Computed values

reaction SiH3CH3* → CH3* + SiH3* on Si-terminated PtSi(011) (axes b < a < c) precovered with 5.1 F per nm², 1.58 nm² of surface per periodic cell by optB88-vdW//rev-vdW-DF2 (remark: the same calculation in rev-vdW-DF2 missed its lab check on clean surfaces' barriers; the surface itself rearranges; the layer rearranges into a higher form than its reference, and a lower one may exist) => reverse Ea relative to isolated adsorbed products 2.11 eV
H-covered 4H-SiC(000-1) face (H:C = 1:1 in the top layer) after 3.1 H per nm² are replaced by I, simulation cell with a 0.98 nm² cross-section parallel to the surface by r²SCAN+rVV10 (remark: on the hexagonally stacked one of this polytype's two terraces; this method missed its lab check on level shifts) => vacuum level shift relative to the unmodified surface, referenced to the electrostatic potential deep in the slab 1.08 eV
a-In-Zn-O (cation ratio In:Zn = 1:1), O atom (bonded to 3 In and 1 Zn; 3.57 Å from the defect) at an O vacancy holding one H (charge -1; as H on metal; the missing O was bonded to 1 In and 3 Zn; nearest metals Zn at 2.2 Å, Zn at 2.2 Å, Zn at 2.2 Å, In at 2.3 Å and Zn at 2.7 Å) by LAK on r²SCAN geometries (remark: such values missed their lab check; a learned potential made the glass; it may ionize in a larger cell; metals trap two of the electrons, and in HSE06 such forms are almost never as stable as charge +1) => nuclear quadrupole coupling constant C_Q of ¹⁷O 2.03 MHz
bare m-HfO2(-111) surface, surface O atom (bonded to 2 Hf, and to Al of the adsorbate; level with the adsorbate-free surface's top heavy atom) beside intact adsorbed AlCl3, coverage 0.76 × 10¹⁴ cm⁻² by r²SCAN on r²SCAN+rVV10 geometries => ground-state QTAIM charge of O -1.45 e, QTAIM charge of O in the presence of the core hole, including the hole's charge -0.85 e
V_O defect in the vicinity of the interface between Al2O3 and the As-terminated (001) surface of In0.5Ga0.5As, 5.2 Å into the amorphous Al2O3 from interface 2, the lower As-terminated (001) face of In0.5Ga0.5As against Al2O3, at a site bonded to 3 Al, Fermi level at the VBM of In0.5Ga0.5As, against O2 molecules by r²SCAN (remark: one site in one model; not checked against measurements) => formation energy for a defect charge of 0 6.44 eV
a-Ga-Zn-O (cation ratio Ga:Zn = 1:5), O atom (of a hydroxyl; neighbours Zn at 2.00 Å (which has 4 O), Zn at 2.00 Å (4 O), Zn at 2.20 Å (3 O); H at 0.994 Å; 0.99 Å from the defect) at interstitial H (charge -1; as a hydroxyl; nearest metals Zn at 2.3 Å, Zn at 2.3 Å, Zn at 2.4 Å, Zn at 2.6 Å and Zn at 2.9 Å) by HSE06 on r²SCAN geometries (remark: such values missed their lab check; a learned potential made the glass; it may ionize in a larger cell; metals trap two of the electrons, and in HSE06 such forms are almost never as stable as charge +1; includes a lasting rearrangement of the glass) => nuclear quadrupole coupling constant C_Q of ¹⁷O -4.81 MHz, quadrupole asymmetry parameter η 0.14
elemental silicon, complex of Se on a lattice site and Ni in an interstitial position, lowest formation energy configuration for each q by DD-r²SCAN => (2+/+) double donor level above the valence band 0.36 eV, ∂(ε(+2/+1) − E_VBM)/∂P -4 meV/GPa, pressure coefficient of the (+2/+1) transition level relative to the conduction band, as depth below the CBM -13 meV/GPa
AlP:Ge (F-43m, [Ge] = 1.5×10²¹ cm⁻³, 6.25% of the Al sublattice), periodically repeated neutral dopants, lattice constants fixed at the undoped r2SCAN values, no SOC by HSE06 on r²SCAN geometries (remark: not checked against measurements) => rigid-band Fermi level above the CBM of the pristine host at the same electron density 0.534 eV, rigid-band DOS at EF of the host at the same n-type carrier concentration 5.2e+21 per eV per cm³
added silver atom in amorphous SiO2 of normal density made by bond switching, ensemble mean over amorphous models, lowest-energy site in each by r²SCAN+rVV10 on r²SCAN geometries (remark: not checked against measurements; the glass is a bond-switching model) => (+/0) donor level above the valence band 4.21 eV, (0/-) acceptor level above the valence band 4.63 eV
Be_Ga substitutional defect at the 180° DW on (21-30) in wz-GaN, IDB* model, kink interval 2½ cells, step mechanism: kink motion, charge: -1, wall area per defect: 87 Å² by PBEsol on r²SCAN+rVV10 geometries (remark: not checked against measurements) => clean-wall barrier for an equal wall area 1.095 eV
otherwise H-covered Ge(001)-2×1, reaction SiH2CH3* + H* → SiH2* + CH4(g) (elimination from an adsorbed fragment; the group's CH3 leaves with the other site's H) at the two atoms of one dimer (Ge-SiH2CH3 and Ge-H), 2.56 nm² cell by RPBE//r²SCAN+rVV10 (remark: not checked against measurements; the path's product lies well above the lowest) => Eb,rev referenced to the adsorbed products 1.10 eV
otherwise adsorbate-free InN(10-10) surface, reaction OH* + H* → O* + H2(g) (elimination from an adsorbed fragment; the group's H leaves with the other site's H) at two bonded surface atoms (In-OH and N-H), cell cross-section 1.61 nm² parallel to the surface by r²SCAN+rVV10 (remark: the path's product lies well above the lowest; the surface rearranged as it relaxed) => zero-point energy correction to the reaction energy to the separated products -0.33 eV
interstitial H in amorphous InGaZnO4 of low density (5.24 g/cm³), 29 sampled sites that can trap electrons, Fermi level at the conduction band minimum by HSE06 (relaxed in HSE06) (remark: a learned potential made the glass) => fraction of sites with thermodynamically stable charge state -1 3 %
orthorhombic molybdenum hemicarbide (space group #60), vacancy-mediated migration of Ga, replacing molybdenum, paired with a molybdenum vacancy, with a < c < b by RPBE on r²SCAN geometries (remark: the same calculation in r2SCAN missed its lab check) => diffusion activation energy at constant vacancy concentration 2.45 eV
wurtzite ZnO (space group P63mc), Ag on Zn's site next to a vacancy of O, charge 0, spin 1/2, about Cs symmetry, nucleus: Ag with 3 O at 2.33 to 2.34 Å, part of the defect and with the most spin by PBEsol on HSE06 geometries (remark: this charge is never the stable one) => N↑ − N↓ in the atom's Voronoi cell 0.154 electrons
a-Ga-Zn-O (cation ratio Ga:Zn = 1:1), Ga atom (bonded to 4 O; 3.77 Å from the defect) at an O vacancy holding one H (charge +1; as H on metal; the missing O was bonded to 2 Ga and 1 Zn; nearest metals Ga at 1.8 Å, Ga at 1.9 Å, Zn at 2.6 Å, Zn at 2.9 Å and Ga at 3.3 Å) by r²SCAN (remark: not checked against measurements; a learned potential made the glass; without the cell's charged background, about 0.2 eV higher per unit of positive charge; with the core hole its sign may differ) => initial-state gallium 1s core-electron binding energy minus its mean value in the film without defects -0.28 eV, initial-state gallium 1s core-electron binding energy minus that of the same atom without the defect -0.02 eV
aqueous oxidation of the Si-Si bond of Si(OH)-Si at a corner of a ten-atom cage cut from silicon and capped with H, as on a (111) face (a cluster model of silicon) by H2SO5, 3 extra explicit H2O, preassociated etchant at 1 mol/L, multistep oxidation by ωB97M-V/SMD//B3LYP-D4 (remark: this method missed its lab check; in ωB97M-V/SMD it lies below a neighboring minimum, so is no barrier from that side) => Gibbs free energy of the first transition state (Si-O bond formation and 2 H transfers) relative to the separated reactants at 25 °C 81.3 kJ/mol
a bilayer of MoSiGeN4 (N-Ge-N-Mo-N-Si-N from the bottom) on MoSi2N4 midway between AbBcBbA BaAcAaB and AbBcBbA CbBaBbC stacking, sites lettered from the bottom, anions in capitals, strained to a common lattice by LDA (remark: not checked against measurements) => ΔE vs. AbBcBbA BaAcAaB stacking 31.56 meV per unit cell, perpendicular distance between facing atomic planes of neighbouring layers 3.041 Å, potential step (top vacuum minus bottom vacuum) 570.7 mV
α-aluminum(III) oxide, complex of Al-site Ca and Al-site Ge, charge -1, spin 1/2, about C3 symmetry, nucleus: Ge with 6 O at 2.02 to 2.05 Å, part of the defect and with the most spin by HSE (remark: this charge is never the stable one) => CQ(⁷³Ge) 5.16 MHz, η 0.00, N↑ − N↓ in the atom's Voronoi cell 0.404 electrons, s-orbital spin population in the atom's PAW sphere 0.423 electrons, p-orbital spin population in the atom's PAW sphere 0.014 electrons, atomic d spin population ρd (PAW sphere) -0.002 electrons
Al-substituted polar orthorhombic HfO2 with Al on 12.5% of cation sites and 3.12% of the O sites vacant to compensate it, Hf28Al4O62 SQS supercell, one configuration, matched to the polar phase's (111) plane at 0% biaxial strain, own lowest-energy orientation by r²SCAN (remark: not checked against measurements) => calculated VBM–CBM gap (counting any defect levels) 4.43 eV
the reaction Co(CO)3(NO)* → Co(CO)3* + NO* on Co/Si-terminated CoSi(100) precovered with 20.5 Co per nm², 1.17 nm² cell by r²SCAN+rVV10//rev-vdW-DF2 (remark: the same calculation in rev-vdW-DF2 missed its lab check on clean surfaces' barriers; the energy of spin polarization is rev-vdW-DF2's; an adsorbed state may be short-lived; it may split as it lands; the slab's lower magnetic state isn't used) => activation barrier relative to the adsorbed reactant 0.20 eV
cubic yttrium sesquioxide (space group #206), complex of O-site N and Y-site Si, C1 geometry, q = +1 by r²SCAN => average Si–O bond length over 3 bonds to the defect Si 1.689 Å, N-Si bond distance at the defect site 1.778 Å, total spin moment m_spin 1 Bohr magnetons
cadmium(II) telluride, F in an interstitial position by HSE (remark: a lower state may be missing; this method missed its lab check) => most positive stable charge state 1 e, lowest value of q among the stable charge states -1 e
silicon-rich hydrogenated amorphous silicon nitride (SiN:H) with 13% H (modelled as Si52N56H16), reaction Si-H + NH3 → Si-NH2 + H2 of one molecule with one Si-H bond, at one 1.48 Å bond picked as typical, with the attacked Si bonded to H at 1.48, N at 1.75, N at 1.77 and Si at 2.41 Å, and the leaving H to 1 Si by rev-vdW-DF2 on r²SCAN+rVV10 geometries (remark: barely checked against measurements; the glass is a bond-switching model; probably about 0.2 eV too low, to judge by coupled cluster on molecules) => transition-state energy relative to the gas-phase molecule and pristine glass 1.54 eV